DFT results

NaAlTe₂(101) surface in I4̄2d, against: water; band alignment in G0W0 (on r2SCAN's bands); ionisation energy by G0W0 6.68 eV; electron affinity by G0W0 2.91 eV; margin for making hydrogen at pH 7 by G0W0 1.12 eV; margin for making oxygen at pH 7 by G0W0 1.42 eV; limiting margin for splitting neutral water by G0W0 at the most stable face 1.12 eV
Cs₂ZnZrSe₄ in Fddd; r2SCAN+rVV10; volume 35.2 Å³/atom
Pb₁₅HfZr₁₆O₄₈ in Cm; r2SCAN; net moment 0.01 μB/atom
Hf₆N₅ in C2/m; r2SCAN; adsorption energy of H by r2SCAN -0.43 eV; adsorption energy of Cl by r2SCAN -2.54 eV; adsorption energy of H less that of Cl by r2SCAN 2.11 eV